Calculated properties

LiYTe2 [P-3m1] was studied in PET-OMat-S (machine-learned potential), where its Voigt–Reuss–Hill shear modulus equals 19.88 GPa, its E_VRH equals 48.71 GPa, its C11 equals 65.16 GPa, its C12 equals 18.52 GPa, its C13 equals 11.84 GPa and its C33 equals 53.34 GPa.
Within PET-OMAD-S (machine-learned potential), cubic perovskite CsCdCl₃ is found to have a Voigt–Reuss–Hill shear modulus of 16.30 GPa, an E_VRH of 42.04 GPa, a C11 of 63.18 GPa, a C12 of 18.31 GPa, a C44 of 13.14 GPa and a Poisson's ratio (Voigt–Reuss–Hill average) of 0.289.
Hf2PdCu [P4/mmm] was studied in PET-OMAD-S (machine-learned potential), where its Voigt–Reuss–Hill shear modulus equals 28.53 GPa, its E_VRH equals 80.12 GPa, its C11 equals 149.9 GPa, its C12 equals 133.0 GPa, its C13 equals 131.3 GPa and its C33 equals 165.5 GPa.
Within SevenNet-0 (machine-learned potential), cubic V₆RuPd [Pm3̄, cubic] is found to have a Voigt–Reuss–Hill shear modulus of 27.91 GPa, an E_VRH of 80.03 GPa, a C11 of 217.7 GPa, a C12 of 192.7 GPa, a C44 of 47.37 GPa and a Poisson's ratio (Voigt–Reuss–Hill average) of 0.434.
RbNa2BN2 [I4/mmm] was studied in rev-vdW-DF2, where its Voigt–Reuss–Hill shear modulus equals 17.30 GPa, its E_VRH equals 46.01 GPa, its C11 equals 80.20 GPa, its C12 equals 23.14 GPa and its C13 equals 32.83 GPa.
orthorhombic Co₃RhFe₂Ga₂ [Fmmm, orthorhombic] was studied in MACE-MPA-0 (machine-learned potential), where its Voigt–Reuss–Hill shear modulus equals 81.02 GPa, its E_VRH equals 213.7 GPa, its ω_max(Γ) of the simulation cell equals 288.1 1/cm, its ΔE_mix vs. P4/mmm Co₂FeGa and P4/mmm Rh₂FeGa equals 29.36 meV/atom, its Poisson's ratio (Voigt–Reuss–Hill average) equals 0.319 and its polycrystalline longitudinal sound velocity equals 5.875 km s⁻¹.
Within PET-MAD-S 1.6 (machine-learned potential), orthorhombic TaTiB₄ [Pmmm, orthorhombic] (superlattice, 1/1 stacking) is found to have a Voigt–Reuss–Hill shear modulus of 212.4 GPa, an E_VRH of 478.3 GPa, a Poisson's ratio (Voigt–Reuss–Hill average) of 0.126, a polycrystalline longitudinal sound velocity of 7.617 km s⁻¹, a transverse acoustic velocity v_T in polycrystalline form of 4.983 km s⁻¹ and an elastic-constant Debye temperature T_D of 787.4 K.
CuNiBi2In8 [I4/mmm] was studied in MACE-MPA-0 (machine-learned potential), where its Voigt–Reuss–Hill shear modulus equals 14.08 GPa, its E_VRH equals 38.02 GPa, its ω_max(Γ) of the simulation cell equals 149.6 1/cm, its ΔE_mix vs. P4/mmm NiBiIn₄ and P4/mmm CuBiIn₄ equals 2.542 meV/atom, its Poisson's ratio (Voigt–Reuss–Hill average) equals 0.350 and its polycrystalline longitudinal sound velocity equals 2.862 km s⁻¹.